[mBEEF] Ba2Rh(10-10) slab in P-3m1, No. 164, 15.4 Å film: near-Fermi-level density of states (DOS, window half-width ≈ 0.2 eV) = 0.723 states/eV per atom
[hybrid DFT (HSE06)] Mg4Au2In in R-3m, No. 166: near-Fermi-level density of states (DOS, window half-width ≈ 0.2 eV) = 0.307 states/eV per atom
[DFT-LDA] InAl5 in P4/mmm, No. 123: near-Fermi-level density of states (DOS, window half-width ≈ 0.2 eV) = 0.440 states/eV per atom
[hybrid DFT (HSE06)] HfTa2NbC4 in R3m, (11-20) surface, 4.8 Å film: near-Fermi-level density of states (DOS, window half-width ≈ 0.2 eV) = 0.327 states/eV per atom
[DFT (r2SCAN)] Ti3Te4, (110)-oriented slab, about 7 Å thick, with S for the outermost Te: near-Fermi-level density of states (DOS, window half-width ≈ 0.2 eV) = 0.501 states/eV per atom, electron spin polarization in an energy window around EF = 33.25 %, maximum local spin moment = 0.833 μ_B
[hybrid DFT (HSE06)] YNi2Ga in P63/mmc, No. 194: near-Fermi-level density of states (DOS, window half-width ≈ 0.2 eV) = 0.421 states/eV per atom
[HISS] Mg3ZnAl(110) slab in C2/m, No. 12, 8.4 Å film: near-Fermi-level density of states (DOS, window half-width ≈ 0.2 eV) = 0.394 states/eV per atom
[DFT (PBEsol)] TiAu3Zn2(110) slab in P4/mmm, No. 123, 6.5 Å film: near-Fermi-level density of states (DOS, window half-width ≈ 0.2 eV) = 0.618 states/eV per atom, maximum local spin moment = 0.000 μ_B
[vdW-DF2] Hf2Mo3Ge4(100) slab in P21/c, No. 14, 12.8 Å film: near-Fermi-level density of states (DOS, window half-width ≈ 0.2 eV) = 0.701 states/eV per atom
[DFT (r2SCAN)] Y4Ru3Ni, (100)-oriented slab, about 7 Å thick ({110} on the underlying cubic axes), with Co for the outermost Ni (remark: doubtful): near-Fermi-level density of states (DOS, window half-width ≈ 0.2 eV) = 0.669 states/eV per atom
[DFT (r2SCAN)] PtAg3Zn4 in P4/mmm, No. 123: near-Fermi-level density of states (DOS, window half-width ≈ 0.2 eV) = 0.272 states/eV per atom
[DFT (r2SCAN)] Zr3Ga3Al, (100) film, about 10 Å thick (on the ordered crystal's own axes), with Cd for the outermost Al: near-Fermi-level density of states (DOS, window half-width ≈ 0.2 eV) = 0.577 states/eV per atom
[DFT (PBEsol)] Co3PtPd in R3m: near-Fermi-level density of states (DOS, window half-width ≈ 0.2 eV) = 0.962 states/eV per atom, electron spin polarization in an energy window around EF = -66.61 %, polycrystalline shear modulus in the Voigt-Reuss-Hill approximation = 114.0 GPa, E_Hill = 294.5 GPa, second-order elastic constant C11 = 424.3 GPa, second-order elastic constant C12 = 158.7 GPa
[rVV10] NbWSSe3 in Pmn21, sheet, 2 layers: near-Fermi-level density of states (DOS, window half-width ≈ 0.2 eV) = 0.484 states/eV per atom
[DFT-LDA] InTeS2 in R-3m: near-Fermi-level density of states (DOS, window half-width ≈ 0.2 eV) = 0.336 states/eV per atom, average electron speed at the Fermi level = 5.526 10⁵ m/s
[HSEsol] MgSc3In2, (10-10)-oriented slab, about 9 Å thick ({211} on the underlying cubic axes): near-Fermi-level density of states (DOS, window half-width ≈ 0.2 eV) = 0.686 states/eV per atom